First-principles data

Mo(110) (clean surface), inhibitor layer of 1-hexyne (bound by BuCCH → C6H9* + ½ H2), simulation cell cross-section 1.54 nm² by rev-vdW-DF2//r2SCAN+rVV10 (remark: r2SCAN+rVV10 missed its lab check on layers' densities and losses) → stepwise reaction energy per added molecule for a coverage increase from 3.9 to 4.6 molecules/nm² -2.74 eV, stepwise reaction energy per added molecule for a coverage increase from 4.6 to 5.2 molecules/nm² -1.91 eV, stepwise reaction energy per added molecule for a coverage increase from 5.2 to 5.9 molecules/nm² -1.98 eV, stepwise reaction energy per added molecule for a coverage increase from 5.9 to 6.5 molecules/nm² -0.15 eV
non-crystalline HfO2 with 6.7 surface OH groups per square nanometer, inhibitor layer of isopropanol (bound by iPrOH + OH* → C3H7O* + H2O), simulation cell cross-section 1.19 nm² by ωB97M-V//r2SCAN+rVV10 (remark: r2SCAN+rVV10 missed its lab check on layers' densities and losses; one patch of a glass that a learned potential made; the full layer is unfavourable at 200 °C and 100 Pa) → stepwise reaction energy per added molecule for a coverage increase from 4.2 to 5 molecules/nm² 0.22 eV, stepwise reaction energy per added molecule for a coverage increase from 5 to 5.9 molecules/nm² 1.19 eV
α-quartz SiO2(0001) with 9.7 geminal silanols per nm², ordered monolayer of the silanetriol C6H7F9O3Si (O-H* + R-Si(OH)3 → O-Si(OH)2R* + H2O, R = 1H,1H,2H,2H-perfluorohexyl) by BEEF-vdW on rev-vdW-DF2 geometries (remark: not checked against measurements; the silanes aren't cross-linked; a small difference, which magnifies errors) → differential reaction energy per molecule from 2.44 to 3.25 molecules/nm² (negative = favorable) -0.3 eV
W(110) (clean surface), inhibitor layer of CF3C2H4SH (bound by CF3C2H4SH → C3H4SF3* + ½ H2), simulation cell cross-section 1.48 nm² by rev-vdW-DF2//r2SCAN+rVV10 (remark: r2SCAN+rVV10 missed its lab check on layers' densities and losses; its electronic state is in doubt) → stepwise reaction energy per added molecule for a coverage increase from 0 to 0.7 molecules/nm² -2.43 eV, stepwise reaction energy per added molecule for a coverage increase from 0.7 to 1.3 molecules/nm² -2.45 eV, stepwise reaction energy per added molecule for a coverage increase from 1.3 to 2 molecules/nm² -2.59 eV, stepwise reaction energy per added molecule for a coverage increase from 2 to 2.7 molecules/nm² -2.56 eV, stepwise reaction energy per added molecule for a coverage increase from 2.7 to 3.4 molecules/nm² -2.55 eV, stepwise reaction energy per added molecule for a coverage increase from 3.4 to 4 molecules/nm² -2.51 eV
bare Ru(0001), inhibitor layer of thiophene (bound by thiophene → C4H4S*), 1.57 nm² cell by rev-vdW-DF2//r2SCAN+rVV10 (remark: r2SCAN+rVV10 missed its lab check on layers' densities and losses; a denser layer of further products may form) → stepwise reaction energy per added molecule for a coverage increase from 1.9 to 2.5 molecules/nm² -2.32 eV
TiO2(101) (anatase, clean surface), ordered monolayer of the sulfonic acid C18H38O3S (R-SO3H → RSO3* + H*, R = octadecyl, H* on a surface anion) by r2SCAN+rVV10 on rev-vdW-DF2 geometries (remark: not checked against measurements; a small difference, which magnifies errors) → differential reaction energy per molecule from 2.58 to 3.45 molecules/nm² (negative = favorable) -2.8 eV, differential reaction energy per molecule from 3.45 to 5.17 molecules/nm² (negative = favorable) -2.6 eV
bare α-Al2O3(0001), ordered monolayer of the thiol C12H23F3S (R-SH → RS* + H*, R = 12,12,12-trifluorododecyl, H* on a surface anion) by optB88-vdW on rev-vdW-DF2 geometries (remark: not checked against measurements; a small difference, which magnifies errors) → differential reaction energy per molecule from 2.56 to 3.41 molecules/nm² (negative = favorable) -3.0 eV
clean Cu2O(111) surface, ordered monolayer of the amine C18H39N (R-NH2 → RNH2*, R = octadecyl) by rev-vdW-DF2 (remark: not checked against measurements; a non-stoichiometric surface may be more stable; a small difference, which magnifies errors; at one density or more, not every molecule is bonded to the surface; at one density or more, includes a rearrangement of the surface) → differential reaction energy per molecule from 3.23 to 4.84 molecules/nm² (negative = favorable) -2.1 eV
bare Cu(111), inhibitor layer of 1-octanethiol (bound by OctSH → C8H17S* + ½ H2), 1.48 nm² cell by optB88-vdW//r2SCAN+rVV10 (remark: r2SCAN+rVV10 missed its lab check on layers' densities and losses) → stepwise reaction energy per added molecule for a coverage increase from 4 to 4.7 molecules/nm² -1.51 eV, stepwise reaction energy per added molecule for a coverage increase from 4.7 to 5.4 molecules/nm² -1.62 eV, stepwise reaction energy per added molecule for a coverage increase from 5.4 to 6.1 molecules/nm² -2.11 eV, stepwise reaction energy per added molecule for a coverage increase from 6.1 to 6.7 molecules/nm² 2.77 eV
clean TiN(100), inhibitor layer of acetylacetone (enol) (bound by Hacac → C5H7O2* + ½ H2), simulation cell cross-section 1.78 nm² by optB88-vdW//r2SCAN+rVV10 (remark: r2SCAN+rVV10 missed its lab check on layers' densities and losses; its electronic state is in doubt) → stepwise reaction energy per added molecule for a coverage increase from 3.4 to 3.9 molecules/nm² -0.14 eV
adsorbate-free Ag(111) surface, ordered monolayer of the thiol C18H38S (R-SH → RS* + ½ H2, R = octadecyl) by optB88-vdW on rev-vdW-DF2 geometries (remark: not checked against measurements; without the metal adatoms that real thiolates bind; a small difference, which magnifies errors) → differential reaction energy per molecule from 3.97 to 4.63 molecules/nm² (negative = favorable) -2.9 eV, differential reaction energy per molecule from 4.63 to 5.56 molecules/nm² (negative = favorable) -2.7 eV
monoclinic ZrO2(-111), hydroxylated (4.5 bridging OH per nm²), inhibitor layer of acetic acid (bound by AcOH + OH* → C2H3O2* + H2O), simulation cell cross-section 1.33 nm² by HSE06-D3(BJ)//r2SCAN+rVV10 (remark: r2SCAN+rVV10 missed its lab check on layers' densities and losses) → stepwise reaction energy per added molecule for a coverage increase from 0 to 0.8 molecules/nm² -1.19 eV, stepwise reaction energy per added molecule for a coverage increase from 0.8 to 1.5 molecules/nm² -1.22 eV, stepwise reaction energy per added molecule for a coverage increase from 1.5 to 2.3 molecules/nm² -1.24 eV, stepwise reaction energy per added molecule for a coverage increase from 2.3 to 3 molecules/nm² -0.47 eV, stepwise reaction energy per added molecule for a coverage increase from 3 to 3.8 molecules/nm² -0.80 eV, stepwise reaction energy per added molecule for a coverage increase from 3.8 to 4.5 molecules/nm² -0.20 eV